Relaxed structures from a DFT study of the gas-phase abstraction Rh(MeCp)(chd) + OH → Rh(cyclo[CH2CHCHCHCHCH])(MeCp) + H2O; chd: 1,3-cyclohexadiene

They can include metastable forms and fragments. Learned potentials proposed many of the starting structures.

The reactants' complex (12 C, 16 H, 1 O and 1 Rh atoms, doublet), relaxed in ωB97X-D3(BJ):
30
pbc="F F F"
Rh 0.192 -0.537 0.614
C 0.302 2.537 1.878
H 0.849 3.186 2.58
H 0.457 2.938 0.865
H -0.77 2.61 2.116
C 0.78 1.118 1.984
C 1.976 0.583 1.387
H 2.656 1.135 0.737
C 2.126 -0.766 1.793
H 2.926 -1.444 1.499
C 0.99 -1.094 2.603
H 0.8 -2.062 3.068
C 0.201 0.086 2.779
H -0.71 0.173 3.371
C -1.169 0.607 -0.657
H -1.459 1.443 -0.014
C -2.263 -0.14 -1.309
H -3.276 -0.007 -0.92
C -2.029 -0.964 -2.338
H -2.861 -1.511 -2.794
C -0.638 -1.254 -2.838
H -0.65 -1.463 -3.92
H -0.303 -2.173 -2.332
C 0.352 -0.119 -2.542
H 1.387 -0.492 -2.596
H 0.266 0.661 -3.324
C 0.111 0.59 -1.228
H 0.773 1.443 -1.041
O -0.653 -2.178 0.006
H -0.365 -2.905 0.571
